Computed values

- wz-GaN, stress-free, single domain: r²SCAN+rVV10 (remark: not checked against measurements) piezoelectric constant d33 2.6 pm/V, piezoelectric constant d31 -1.4 pm/V, piezoelectric constant d15 -3.2 pm/V, piezoelectric constant d33,f of a clamped film (along c) 1.96 pm/V
- polar orthorhombic (Pca21) HfO₂ with La on 3.12% of the cation sites and Nb on 3.12% of the cation sites, stress-free, one quasi-random Hf30LaNbO64 cell, single domain, axis 1 the long one and 3 along the polarization as counted from fluorite: DFT (LDA) (remark: not checked against measurements) piezoelectric constant d33 -2.9 pm/V, piezoelectric constant d31 -1.9 pm/V, piezoelectric constant d32 -1.6 pm/V, piezoelectric constant d15 -1.7 pm/V, piezoelectric constant d24 8.1 pm/V, piezoelectric constant d33,f of a clamped film (along c) -4.11 pm/V
- orthorhombic Pca2_1 ZrO₂:Ce with Ce on 12.5% of cation sites and the dopants put into adjacent cation planes in turn, the planes normal to the polar phase's c axis, stress-free, Zr28Ce4O64 cell, single domain, axis 1 the long one and 3 along the polarization as counted from fluorite: DFT (r2SCAN) (remark: not checked against measurements) piezoelectric constant d33 -2.0 pm/V, piezoelectric constant d31 -3.2 pm/V, piezoelectric constant d32 -3.6 pm/V, piezoelectric constant d15 -2.8 pm/V, piezoelectric constant d24 8.9 pm/V, piezoelectric constant d33,f of a clamped film (along c) -4.20 pm/V
- polar orthorhombic (space group No. 29) Hf₀.₅Zr₀.₅O₂ with La on 6.25% of cation sites, compensating V_O on 1.56% and uncompensated V_O on 3.12% of O sites, stress-free, one quasi-random Hf15Zr15La2O61 cell, single domain, axis 1 the long one and 3 along the polarization as counted from fluorite: r²SCAN+rVV10 (remark: not checked against measurements) piezoelectric constant d33 -3.6 pm/V, piezoelectric constant d31 -1.8 pm/V, piezoelectric constant d32 -2.9 pm/V, piezoelectric constant d15 -3.4 pm/V, piezoelectric constant d24 6.1 pm/V, piezoelectric constant d33,f of a clamped film (along c) -5.13 pm/V
- Na/Y co-substituted wurtzite ZnO with cation-site fractions of 8.33% Na and 8.33% Y, stress-free, one quasi-random Zn40Na4Y4O48 cell, single domain: DFT (LDA) (remark: the same calculation in r2SCAN+rVV10 missed its lab check) piezoelectric constant d33 22.4 pm/V, piezoelectric constant d31 -10.5 pm/V, piezoelectric constant d15 -18.2 pm/V, piezoelectric constant d33,f of a clamped film (along c) 9.27 pm/V
- yttrium-doped wurtzite Al₀.₇₅Sc₀.₂₅N (2.08% of cation sites), stress-free, one quasi-random Al35Sc12YN48 cell, single domain: DFT (r2SCAN) (remark: the same calculation in r2SCAN+rVV10 missed its lab check) piezoelectric constant d33 14.2 pm/V, piezoelectric constant d31 -5.3 pm/V, piezoelectric constant d15 -2.8 pm/V, piezoelectric constant d33,f of a clamped film (along c) 8.73 pm/V
- polar orthorhombic (Pca21) Hf₀.₅Zr₀.₅O₂ with Mg on 3.12% of the cation sites and W on 3.12% of the cation sites, stress-free, one quasi-random Hf15Zr15MgWO64 cell, single domain, axis 1 the long one and 3 along the polarization as counted from fluorite: DFT-PBEsol (remark: not checked against measurements) piezoelectric constant d33 -2.2 pm/V, piezoelectric constant d31 -4.0 pm/V, piezoelectric constant d32 -2.2 pm/V, piezoelectric constant d15 -3.7 pm/V, piezoelectric constant d24 8.5 pm/V, piezoelectric constant d33,f of a clamped film (along c) -4.10 pm/V
- scandium-doped wurtzite GaN (37.5% of cation sites), stress-free, one quasi-random Ga30Sc18N48 cell, single domain: r²SCAN+rVV10 (remark: this method missed its lab check) piezoelectric constant d33 15.7 pm/V, piezoelectric constant d31 -6.1 pm/V, piezoelectric constant d15 -3.3 pm/V, piezoelectric constant d33,f of a clamped film (along c) 8.51 pm/V
- wurtzite AlN with Nd on 25% of the cation sites, stress-free, one quasi-random Al36Nd12N48 cell, single domain: DFT (r2SCAN) (remark: the same calculation in r2SCAN+rVV10 missed its lab check) piezoelectric constant d33 7.9 pm/V, piezoelectric constant d31 -3.9 pm/V, piezoelectric constant d15 -7.0 pm/V, piezoelectric constant d33,f of a clamped film (along c) 4.92 pm/V
- wurtzite GaN with Sb on 8.33% of the cation sites, stress-free, one quasi-random Ga44Sb4N48 cell, single domain: hybrid DFT (HSE06) (remark: the same calculation in r2SCAN+rVV10 missed its lab check) piezoelectric constant d33 0.8 pm/V, piezoelectric constant d31 -0.3 pm/V, piezoelectric constant d15 -3.0 pm/V, piezoelectric constant d33,f of a clamped film (along c) 0.60 pm/V
- wurtzite AlN with Zn on 16.7% of the cation sites and Si on 16.7% of the cation sites, stress-free, one quasi-random Al32Zn8Si8N48 cell, single domain: DFT-PBEsol (remark: the same calculation in r2SCAN+rVV10 missed its lab check) piezoelectric constant d33 4.7 pm/V, piezoelectric constant d31 -2.1 pm/V, piezoelectric constant d15 -3.4 pm/V, piezoelectric constant d33,f of a clamped film (along c) 3.48 pm/V
- Ca/Zr co-substituted wurtzite AlN with cation-site fractions of 25% Ca and 25% Zr, stress-free, one quasi-random Al24Ca12Zr12N48 cell, single domain: hybrid DFT (HSE06) (remark: the same calculation in r2SCAN+rVV10 missed its lab check) piezoelectric constant d33 38.6 pm/V, piezoelectric constant d31 -12.9 pm/V, piezoelectric constant d15 -3.5 pm/V, piezoelectric constant d33,f of a clamped film (along c) 19.74 pm/V